B2 RuAl (-1% biaxial strain in the (110) plane) was studied in DFT-r2SCAN, where its electronic DOS in a window of about ±0.2 eV centered on the Fermi energy equals 0.745 states/eV per atom, its mean Fermi velocity ⟨v_F⟩ equals 5.880 10⁵ m/s, its direction-averaged ω_p equals 8.062 eV, its product of resistivity and electron mean free path, averaged over directions equals 5.570 10⁻¹⁶ Ω m², its strain energy per atom equals 3.609 meV atom⁻¹ and its average in-plane stress (tensile positive) equals -4.503 GPa.
Rb2NaCaF6 (space group Fm-3m) (at 3 GPa) was studied in optB88-vdW (remark: doubtful: a missing or small moment may come from starting with too little spin, or none), where its electronic DOS in a window of about ±0.2 eV centered on the Fermi energy equals 1.954 states/eV per atom.
Within rev-vdW-DF2, cubic Nb6SbAl (space group #200) is found to have an electronic DOS in a window of about ±0.2 eV centered on the Fermi energy of 1.377 states/eV per atom.
Within DFT-PBEsol, orthorhombic TiMoP (space group #59) is found to have an electronic DOS in a window of about ±0.2 eV centered on the Fermi energy of 0.659 states/eV per atom, a Voigt–Reuss–Hill shear modulus of 90.04 GPa, a Hill-averaged Young's modulus of 235.8 GPa, a direction-averaged ω_p of 4.095 eV, a product of resistivity and electron mean free path, averaged over directions of 11.57 10⁻¹⁶ Ω m² and a ν (Hill average) of 0.309.
Within DFT-HSE06, Mg2Pt3As (space group R-3m) (on the lattice of Mg2Ni3As) is found to have an electronic DOS in a window of about ±0.2 eV centered on the Fermi energy of 0.268 states/eV per atom.
tetragonal CaZrIr2Al (space group #119) was studied in SOGGA11, where its electronic DOS in a window of about ±0.2 eV centered on the Fermi energy equals 0.516 states/eV per atom.
VNi5 (space group C2/m) (+1.5% uniaxial strain along [001]) was studied in DFT-PBEsol, where its electronic DOS in a window of about ±0.2 eV centered on the Fermi energy equals 1.036 states/eV per atom, its strain energy per atom equals 1.891 meV atom⁻¹ and its uniaxial stress (+ tensile, − compressive) equals 3.687 GPa.
Within DFT-HSE06, hexagonal CaPtP (space group #194) is found to have an electronic DOS in a window of about ±0.2 eV centered on the Fermi energy of 0.420 states/eV per atom, a Voigt–Reuss–Hill shear modulus of 34.78 GPa, a Hill-averaged Young's modulus of 93.47 GPa, a single-crystal elastic constant C11 of 197.4 GPa, a single-crystal elastic constant C12 of 144.1 GPa and a single-crystal elastic constant C13 of 48.64 GPa.
Within DFT-r2SCAN, hexagonal TiZrWN3 (space group #174) (on the lattice of TiNbWN3) is found to have an electronic DOS in a window of about ±0.2 eV centered on the Fermi energy of 0.481 states/eV per atom, a direction-averaged ω_p of 3.491 eV, an ω_p (basal plane) of 3.646 eV, an ω_p ∥ c of 3.160 eV, a product of resistivity and electron mean free path, averaged over directions of 14.59 10⁻¹⁶ Ω m² and a (ρλ)_ab of 13.65 10⁻¹⁶ Ω m².
Within HISS, tetragonal ZrRuPdSi2 (space group #119) is found to have an electronic DOS in a window of about ±0.2 eV centered on the Fermi energy of 0.303 states/eV per atom.
Within DFT-r2SCAN, tetragonal Mo3HfCN3 (space group #99) (on the lattice of Ti3HfCN3) is found to have an electronic DOS in a window of about ±0.2 eV centered on the Fermi energy of 0.540 states/eV per atom.
tetragonal ordered Hf0.5Zr1.5Cu (space group #99) was studied in DFT-PBEsol, where its electronic DOS in a window of about ±0.2 eV centered on the Fermi energy equals 0.590 states/eV per atom, its Voigt–Reuss–Hill shear modulus equals 51.91 GPa, its Hill-averaged Young's modulus equals 136.4 GPa, its single-crystal elastic constant C11 equals 195.4 GPa, its single-crystal elastic constant C12 equals 72.33 GPa and its single-crystal elastic constant C13 equals 100.0 GPa.
Within TM, trigonal Sn3S2Se2Te2 (space group #156) is found to have an electronic DOS in a window of about ±0.2 eV centered on the Fermi energy of 0.236 states/eV per atom.
tetragonal Ti3MoIn2 (space group #123) was studied in DFT-r2SCAN, where its electronic DOS in a window of about ±0.2 eV centered on the Fermi energy equals 0.572 states/eV per atom, its direction-averaged ω_p equals 2.287 eV, its ω_p (basal plane) equals 2.557 eV, its product of resistivity and electron mean free path, averaged over directions equals 25.74 10⁻¹⁶ Ω m² and its (ρλ)_ab equals 23.81 10⁻¹⁶ Ω m².
hexagonal Hf2TiN (space group #194) was studied in HSE12s, where its electronic DOS in a window of about ±0.2 eV centered on the Fermi energy equals 0.461 states/eV per atom.
orthorhombic CsIn2 (space group #74) was studied in DFT (LDA), where its electronic DOS in a window of about ±0.2 eV centered on the Fermi energy equals 0.813 states/eV per atom.